DFT results

According to r²SCAN+rVV10, ordered Mg0.5Zn0.5Te in #8 has a phonon free energy F_ph(200 K) of -5 meV/atom. According to r²SCAN, Mn2RhSe4 in #8 has a phonon free energy F_ph(200 K) of 2 meV/atom. At the r²SCAN level, TlH2PO3 in #33 shows a phonon free energy F_ph(600 K) of 2 meV/atom. At the r²SCAN+U+rVV10 level, Mn3PtO8 in #166 shows a phonon free energy F_ph(600 K) of -6 meV/atom. At the r²SCAN+rVV10 level, Al5Sb3Te3 in #25 shows a phonon free energy F_ph(200 K) of 8 meV/atom. At the r²SCAN+rVV10 level, MnPS3 in #12 shows a phonon free energy F_ph(298 K) of 9 meV/atom. At the r²SCAN level, 8H-SiC shows a phonon free energy F_ph(1000 K) of -50 meV/atom. At the r²SCAN+rVV10 level, HAsTeO5 in P21/c shows a phonon free energy F_ph(600 K) of -8 meV/atom.